Within r²SCAN on r²SCAN+rVV10 geometries, a Cl atom (bonded to Zn of the surface; accepting an H bond from O) of reacted SiHCl3 (split into Cl2HSi (on O) and Cl (on Zn)) on hydroxylated wurtzite ZnO(0001), with 5.6 bridging OH per nm² (coverage 0.92 per nm²) (remark: the slab has an unscreened polarization field; other products may be lower) is found to have a ground-state q_Bader(Cl) of -0.71 e, a Bader charge of Cl with the core hole (hole charge included) of 0.03 e and a change in adsorbate Bader electron population from the ground state to the core-hole state (overestimates electron transfer) of 0.22.
Within r²SCAN on r²SCAN+rVV10 geometries, a Cl atom (bonded to Al, and to Hf of the surface) of intact adsorbed AlMeCl2 on hydroxylated m-HfO₂(-111) with terminal and bridging OH coverages of 2.3 and 2.3 nm⁻² (coverage 0.76 × 10¹⁴ cm⁻²) (remark: a bond of the surface opens) is found to have a ground-state q_Bader(Cl) of -0.75 e, a Bader charge of Cl with the core hole (hole charge included) of -0.01 e and a change in adsorbate Bader electron population from the ground state to the core-hole state (overestimates electron transfer) of 0.21.